First-principles data

NbCr₂C₂ (R3̄m, rhombohedral), under uniaxial strain of -0.75% in the [11̄00] direction by DFT (r2SCAN) -> avg. transverse strain εT 0.179 %
ZnSc2SnN4 (I-4) by r2SCAN+D3(BJ) -> static dielectric constant κ 11.6